Simulation summary

Crystal	Space group	Theory	Electron effective mass [electron masses]
SnRaLiNaTe$_{4}$	I$\bar{4}$	TASK	0.47